Task: estimate the DFT (PBEsol) result for GaAlN2 in P3m1.
Answer: unit-cell parameter a 3.147 angstrom, lattice constant c 10.18 angstrom, mass per unit volume 4.744 g cm⁻³, average nearest-neighbor distance ⟨d_NN⟩ 1.911 angstrom, minimum first-shell distance around Al 1.898 angstrom and largest Al–ligand distance in the first coordination shell 1.908 angstrom

Task: estimate the r2SCAN+D3(BJ) result for cubic TiBa₂SiO₆ in Fm3̄m.
Answer: softest optical mode frequency at q = 0 (negative if unstable) 128.5 cm^-1

Task: estimate the DFT (PBEsol) result for InGa3Al2P2As4 in P1 (P1 order with 36% unlike pairs).
Answer: mass per unit volume 4.514 g cm⁻³, average nearest-neighbor distance ⟨d_NN⟩ 2.410 angstrom, unit-cell parameter a 6.928 angstrom, unit-cell parameter b 8.014 angstrom and lattice constant c 10.59 angstrom

Q: What does DFT (PBEsol) give for tetragonal yttrium nickel borocarbide (YNi₂B₂C) in I4/mmm (under 9 GPa)?
A: The density of states within about 0.2 eV of the Fermi energy is 0.451 states/eV per atom.

Task: estimate the PET-OMat-S (machine-learned potential) result for orthorhombic SnAuCuPd in Pmm2.
Answer: bulk elastic modulus 116 GPa

Q: What does PET-OMat-S (machine-learned potential) give for monoclinic PdVTe₂S₂ in P2/m?
A: The G_VRH is 21.30 GPa, the polycrystalline Young's modulus (Hill) is 52.67 GPa, the Hill-averaged Poisson ratio is 0.236, the longitudinal sound velocity v_l (polycrystalline) is 3.243 km/s, the transverse sound velocity v_t of the polycrystalline aggregate is 1.906 km/s and the elastic-constant Debye temperature T_D is 222.8 K.

Q: What does DFT (PBEsol) give for tetragonal MnTiPb₂O₆ in P4/mmm?
A: The formation energy is -1.94 eV atom⁻¹.

Q: What does DFT (PBE) give for trigonal Pd₂CoSi₆ in P3̄m1?
A: The formation energy is -0.23 eV atom⁻¹.

Task: estimate the DFT (r2SCAN) result for CoPt3Ni2Si3 in P3m1.
Answer: formation energy -0.33 eV atom⁻¹

Task: estimate the DFT (r2SCAN) result for tetragonal Ga₂Th in I4₁/amd (+1.6% biaxial strain parallel to (001), zero out-of-plane strain).
Answer: strain energy per atom 8.072 meV per atom and ⟨σ_∥⟩ (tension positive) 3.508 GPa

Q: What does DFT (LDA) give for tetragonal RuZrSr₂O₆ in P4/mmm (remark: doubtful)?
A: The formation energy is -3.01 eV atom⁻¹.

Q: What does PET-MAD-S 1.6 (machine-learned potential) give for rhombohedral ordered HgSe₀.₅Te₀.₅ in R3̄m?
A: The average volume per atom is 26.1 Å3/atom.